Calculated properties

Formula & Symmetry & System & Theory & Remark & Result \\
\hline
the gas-phase protolysis Ta(OH)3Br2 + H2O → Ta(OH)4Br + HBr & - & - & PW6B95-D3(BJ)//ωB97X-D3(BJ) & the same calculation in ωB97M-V missed its lab check on activation energies & transition-state enthalpy at 298 K (relative to the separated reactants, singlet path, step 2 of 2) -12.6 kJ/mol \\
H* on Mo(321) with 1.8 pre-adsorbed C6H6* per nm² & - & 1.67 nm² surface supercell & rev-vdW-DF2 & - & shortest bond from adsorbate H to surface Mo 1.91 Å \\
(100) surface of HfF4 & - & ligand transfer F* + Sn(acac)2 → acac* + SnF(acac), which hands acac to a top Hf atom (originally bonded to 6 F), surface unit cell of 1.52 nm² & rev-vdW-DF2//r2SCAN+rVV10 & not checked against measurements & energy of the most strongly bound state found (relative to the separated reactants) -2.64 eV; reaction energy (from the most strongly bound state found to the separated products) 1.47 eV \\
SrZrO3-based perovskite alloy with 1 Zn on the Zr sublattice and 2 La on the Sr sublattice per 8 formula units & - & most stable configuration found, fully relaxed, P1 symmetry, pseudocubic a ≤ b ≤ c, clamped single-domain values at 0 K & LDA & the same calculation in r2SCAN+rVV10 missed its lab check; the cell is polar, so this may be a frozen ferroelectric's response & lowest principal static permittivity 30.0; middle principal static permittivity 30.5; highest principal static permittivity 34.3 \\
surface reaction SiHF3_ads → SiHF2_ads + F_ads on Ti5Si3(0001), Si/Ti termination & - & - & harmonic transition-state theory on rev-vdW-DF2 & this method missed its lab check on barriers; the program warned about an electronic state; the barrier may be too low, as DFT didn't follow the whole path; it probably has a faster way to split & log10 of the forward rate constant in s⁻¹ (200 °C) 10.8; log10 of the forward rate constant in s⁻¹ (300 °C) 11.2; log10 of the forward rate constant in s⁻¹ (400 °C) 11.4; log10 of the backward rate constant in s⁻¹ (300 °C, per site at unit coverages) 0.9; log10 of the reaction probability per collision from the gas (300 °C) 0.0 \\
V2AlC (vanadium aluminum carbide) & P63/mmc & diffusion of interstitial Mg & r2SCAN & not checked against measurements; a structure wasn't relaxed in its final electronic state & migration barrier (within the (001) plane) 0.44 eV; upper bound on the migration barrier (in all three dimensions) 6.92 eV; solution energy at the highest saddle (against bulk Mg) 5.12 eV; energy of the true interstitial above the lowest form, where it takes a host atom's site 0.21 eV; migration barrier as a true interstitial, never resting on a host atom's site 0.23 eV \\
amorphous ternary oxide containing indium and zinc in a mole ratio of 5 to 1 & - & In atom (neighbours O at 2.08, 2.23, 2.24, 2.28 and 2.38 Å; H at 1.76 Å; nearest metal In at 3.06 Å; 1.76 Å from the defect) at interstitial H (charge -1; as H on metal; nearest metals In at 1.8 Å, In at 1.9 Å, In at 2.1 Å, Zn at 3.1 Å and In at 3.4 Å) & r2SCAN & such values missed their lab check, which had only other elements; a learned potential made the glass; the structure isn't a minimum in HSE06; usually not the lowest form at this charge & quadrupole coupling C_Q of ¹¹⁵In -329 MHz; field-gradient asymmetry η 0.27 \\
the gas-phase protolysis TaI5 + H2O2 → Ta(OOH)I4 + HI & - & - & ωB97M-V//ωB97X-D3(BJ) & - & Eckart tunneling factor at the highest transition state (100 °C) 1.6; Eckart tunneling factor at the highest transition state (200 °C) 1.4; Eckart tunneling factor at the highest transition state (300 °C) 1.2; Eckart tunneling factor at the highest transition state (400 °C) 1.2 \\
aqueous conversion of [Ge(C2H2O3)(OH)4]²⁻ (octahedral, singlet, ligand bound by 1 alcohol O and 1 carboxyl O) to [Ge(C2H2O3)(OH)4]²⁻ (trigonal bipyramidal, singlet, ligand bound by 1 alcohol O) & - & ligand, in any protonation state: glycolate & r2SCAN-D4/SMD//B3LYP-D4 with no outer waters & not checked against measurements & standard Gibbs energy change at 25 °C 14.0 kJ/mol \\
SnO2(110) (rutile, fluorinated, F coverage 9.3 nm⁻²) & - & reaction Sn* + F* + SiI4(g) → SnI* + SiFI3(g) at a top Sn atom (originally bonded to 5 O and 1 F), surface unit cell of 1.29 nm² & RPBE//r2SCAN+rVV10 & not checked against measurements; sensitive to the slab's thickness & reaction energy of the ligand's uptake -0.71 eV \\
amorphous phase of In-Ga-Zn-O with 5:1:6 cation stoichiometry & - & O atom (bonded to 1 In, 1 Ga and 2 Zn; 3.08 Å from the defect) at an O vacancy with one H 2.7 Å away (charge -1; as H on metal; the missing O was bonded to 1 In and 3 Zn; the metals nearest to the vacant site are Zn at 1.6 Å, Zn at 1.8 Å, In at 2.0 Å, Zn at 2.2 Å and Zn at 3.1 Å) & LAK on r2SCAN geometries & such values missed their lab check; a learned potential made the glass; it may ionize in a larger cell; metals trap two of the electrons, and in HSE06 such forms are almost never as stable as charge +1 & quadrupole coupling C_Q of ¹⁷O -3.62 MHz \\
hydroxylated monoclinic HfO2(-111), with 2.3 terminal OH and 2.3 bridging OH per nm² & - & reaction O-H* + O-Sn(NMe2)3* → (O)2Sn(NMe2)2* + HNMe2 (later ligand exchange; following O-H* + Sn(NMe2)4 → O-Sn(NMe2)3* + HNMe2; the grafted Sn is bonded to two O of the surface), 1.31 nm² cell & r2SCAN+rVV10 & - & H-N distance at the transition state (a bond that the reaction forms) 1.36 Å; O-H distance at the transition state (a bond that the reaction breaks) 1.18 Å; Sn-N distance at the transition state (a bond that the reaction breaks) 2.29 Å; lower bound on the transition state's imaginary frequency 821 cm-1 \\
zinc blende Si0.5Ge0.5 & F-43m & vacancy–vacancy complex (V_Ge–V_Ge), atomically ordered alloy, net magnetization 0 μB/cell (q = 0), 1 μB/cell (q = -1) & r2SCAN & the same atoms are lower as another defect; the spin is unsure; may be a broken-symmetry spin state; this method missed its lab check & transition level above valence band (0/-1) 0.22 eV; transition level below conduction band (0/-1) 0.56 eV \\
amorphous phase of In-Ga-Zn-O with 1:3:6 cation stoichiometry & - & Ga atom (bonded to 4 O; 3.68 Å from the defect) at an O vacancy holding one H (charge +1; as H on metal; the missing O was bonded to 1 Ga and 2 Zn; nearest metals Zn at 1.8 Å, Ga at 1.8 Å, Ga at 2.8 Å, Zn at 2.9 Å and Zn at 3.4 Å) & r2SCAN & such values missed their lab check; a learned potential made the glass & quadrupole coupling C_Q of ⁷¹Ga 16.7 MHz; field-gradient asymmetry η 0.71 \\
clean Cu(111) surface & - & C atom (in C2H5N; bonded to 2 H and N) of the adsorbed product of the step NMe2* → MeN=CH2* + H* (earlier: NMe2 is adsorbed alone), surface concentration Γ = 1.14 nm⁻² & r2SCAN on r2SCAN+rVV10 geometries & the product may have lower forms & Bader charge of C (ground state) 0.67 e; Bader charge of C (with the core hole, counting its charge) -0.65 e; adsorbate's gain of Bader electrons with the core hole (which overstates the charge transfer) 0.93 \\
amorphous form of In2O3 & - & In atom (bonded to 6 O; 3.12 Å from the defect) at an O vacancy holding one H (charge +1; as H on metal; the missing O was bonded to 3 In; nearest metals In at 2.1 Å, In at 2.2 Å, In at 2.3 Å, In at 3.1 Å and In at 3.2 Å) & r2SCAN & not checked against measurements; a learned potential made the glass; without the cell's charged background, about 0.2 eV higher per unit of positive charge; with the core hole its sign may differ & initial-state In 1s binding-energy shift (relative to its element's mean in the defect-free film) -0.12 eV; initial-state In 1s binding-energy shift (relative to the same atom without the defect) -0.20 eV \\
lanthanum-doped HfO2 in the polar Pca2_1 phase, La on 6.25% of cation sites with compensating V_O on 1.56% of O sites & - & 0% biaxially strained (001) film, disorder represented by a single Hf30La2O63 SQS, concerted polarization flip along the tetragonal pathway & PBEsol & the same calculation in r2SCAN+rVV10 missed its lab check; the tetragonal structure is distorted; real films switch at far lower fields & intrinsic coercive field from the path's steepest slope (forward) 14.4 MV/cm; intrinsic coercive field from the path's steepest slope (backward) 11.1 MV/cm \\
alpha-quartz silicon dioxide & P3221 & P–vacancy complex (P_Si–V_Si), ground-state configuration in each charge state & HSE06 & the supercell may bias an open shell's anisotropy; depends on the cell's size; not checked against measurements & slope of the formation energy with tensile biaxial strain in the (001) plane (charge 0) -9 meV/%; slope of the formation energy with tensile strain under uniaxial stress along [100] (charge 0, minimum over orientations) -48 meV/%; slope of the formation energy with tensile strain under uniaxial stress along [100] (charge 0, maximum over orientations) 80 meV/% \\
clean cubic TaN(100) in a distorted geometry & - & surface N atom (bonded to 4 Ta, and to Hf of the adsorbate; 0.2 Å above the adsorbate-free surface's top heavy atom) beside intact adsorbed Hf(NMe2)4, surface concentration Γ = 0.65 nm⁻² & PBEsol ΔSCF on r2SCAN+rVV10 geometries & its lab check passed, but had no case like this; the thin slab distorts; the surface is metastable, as it has a lower form; the slab is probably too thin, so it may be 0.4 eV off & core-level N 1s binding energy (from the Fermi level, calibrated to one measured line) 397.96 eV; core-level N 1s binding-energy shift (relative to the substrate's own line) -0.68 eV \\
otherwise H-covered Si(001)-2×1 & - & band of the Ge-Si stretch of SiH3 bonded to Ge (one mode per cell) at the reacting site after the step SiH3Cl(g) → SiH3* + Cl* (at neighbouring atoms of two dimers in one row (bare Ge and bare Ge)), 2.4 nm² cell & r2SCAN+rVV10 & the product may have lower forms & harmonic wavenumber 351 cm-1; harmonic wavenumber with D in place of H 340 cm-1 \\
the reaction Ru(Me-amd)2(CO)2* → Ru(CH3NC(CH3)NCH2)(Me-amd)(CO)2* + H* on Al-terminated RuAl(100) precovered with 14.9 Al per nm² & - & 1.61 nm² cell, Me-amd: N,N'-dimethylacetamidinate & harmonic transition-state theory on r2SCAN+rVV10//rev-vdW-DF2 & the same calculation in rev-vdW-DF2 missed its lab check on clean surfaces' barriers; the surface itself rearranges; the layer is metastable; may be too fast, as any rise to the separated fragments isn't counted & log10 of the forward rate constant in s⁻¹ (200 °C) -2.8; log10 of the forward rate constant in s⁻¹ (300 °C) 0.0; log10 of the forward rate constant in s⁻¹ (400 °C) 1.9; log10 of the reaction probability per collision from the gas (300 °C) -1.3 \\
the reaction Si3H8* → SiH3SiH2SiH2* + H* on Si-terminated PtSi(011) (axes b < a < c) precovered with 3.8 CH2CHCH2 per nm² & - & 1.58 nm² cell & rev-vdW-DF2 & not checked against measurements & reaction energy (each species adsorbed separately) -0.50 eV \\
amorphous phase of In-Ga-Zn-O with 1:1:4 cation stoichiometry & - & Zn atom (bonded to 4 O; 3.63 Å from the defect) at an O vacancy holding one H (charge +1; as H on metal; the missing O was bonded to 1 In and 3 Zn; nearest metals Zn at 1.8 Å, Zn at 1.8 Å, Zn at 2.0 Å, In at 2.4 Å and Ga at 3.6 Å) & LAK on r2SCAN geometries & such values missed their lab check; a learned potential made the glass & quadrupole coupling C_Q of ⁶⁷Zn 16.8 MHz \\
β-phase Si3N4 (0001) surface with areal densities of 6.0 NH2/nm² and 6.0 NH/nm² & - & band of the Si-N stretch of NH2 bonded to Si (one mode per cell) at the reacting site after the step N-H* + N-HfCl3* → (N)2HfCl2* + HCl (earlier: HfCl4 binds at N-H and loses Cl as HCl), 1.5 nm² supercell & PBEsol & such values missed their lab check in r2SCAN+rVV10; another conformer than in r2SCAN+rVV10; the product may have lower forms & harmonic wavenumber 887 cm-1 \\